Calculated properties

Formula	Symmetry	Case	Method	Remark	Result	observed
ordered Mg₀.₅Hg₀.₅Se₀.₇₅Te₀.₂₅	P3m1, #156	-	PBEsol0	-	calculated widest gap near the Fermi level 1.305 eV; calculated gap between filled and empty levels 1.305 eV	-
ordered Hf₀.₅Zr₀.₅O₂	C2/m, #12	-	HSE06@PBE	-	calculated widest gap near the Fermi level 5.998 eV; calculated gap between filled and empty levels 5.998 eV	-
Li₃Cl₂Br	P3m1, #156	substitutional tellurium impurity at the bromine site (site 2 of 2), 1 in 8	DFT (LDA)	doubtful: the moment doesn't fit the electron count, so bands are partly filled on this k-mesh	calculated widest gap near the Fermi level 2.844 eV; calculated gap between filled and empty levels 0.000 eV	-
gamma-lithium aluminum oxide	-	substitutional gallium impurity at the aluminum site, 1 in 8	DFT-HSE06	-	calculated widest gap near the Fermi level 6.261 eV; calculated gap between filled and empty levels 6.261 eV	-
cubic perovskite CsHgF₃	-	-	DFT (LDA)	-	calculated widest gap near the Fermi level 0.329 eV; calculated gap between filled and empty levels 0.329 eV	-
SnZnS₂	R3̄m, #166	substitutional arsenic impurity at the sulfur site (next to 3 Zn), 1 in 16	DFT (LDA)	-	calculated widest gap near the Fermi level 0.526 eV; calculated gap between filled and empty levels 0.000 eV	-
YLuO₃	P3m1, #156	substitutional hafnium impurity at the yttrium site, 1 in 6	PBE0	doubtful: the k-mesh, or the interpolation on it, may be too coarse	calculated widest gap near the Fermi level 5.357 eV; calculated gap between filled and empty levels 0.498 eV; net spin moment of the cell 1 μB; largest spin moment on one atom 0.126 μB	-
RbLi₂H₃	P3̄m1, #164	-	DFT-PBEsol	-	calculated widest gap near the Fermi level 2.198 eV; calculated gap between filled and empty levels 2.198 eV	-
HfSnO₄	P4̄2₁m, #113	-	PBE0	-	calculated widest gap near the Fermi level 5.112 eV; calculated gap between filled and empty levels 5.112 eV	-
ScZnInO₄	R3m, #160	under +3% of biaxial strain in the (0001) plane	DFT-r2SCAN	-	calculated widest gap near the Fermi level 2.213 eV; calculated gap between filled and empty levels 2.213 eV	-
Ga₂AlPAs₂	P3m1, #156	-	PBE0	-	calculated widest gap near the Fermi level 2.649 eV; calculated gap between filled and empty levels 2.649 eV	-
Sr₂H₂ClBr	P4mm, #99	-	PBE0@PBE	-	calculated widest gap near the Fermi level 5.787 eV; calculated gap between filled and empty levels 5.787 eV	-
ordered Al₀.₂₅In₀.₇₅Se	-	2D form	DFT-HSE06	-	calculated widest gap near the Fermi level 2.419 eV; calculated gap between filled and empty levels 2.419 eV	-
1T-hafnium disulphide	-	substitutional lutetium impurity at the hafnium site, under +3% of biaxial strain in the (0001) plane, 1 in 9	DFT-HSE06	-	calculated widest gap near the Fermi level 1.401 eV; calculated gap between filled and empty levels 0.000 eV; largest spin moment on one atom 0.054 μB	undoped HfS2 (P-3m1): band gap = 1.96 eV (indirect)
Be4Se3S	P-43m	Br substituting for S, 1 in 4	SCAN	-	calculated widest gap near the Fermi level 3.086 eV; calculated gap between filled and empty levels 0.000 eV	-
Ag₂S (silver sulphide)	Cmcm, #63	substitutional iodine impurity at the sulfur site, 1 in 8	SCAN	-	calculated widest gap near the Fermi level 0.658 eV; calculated gap between filled and empty levels 0.000 eV	undoped Ag2S (P21/c): band gap = 1.1 eV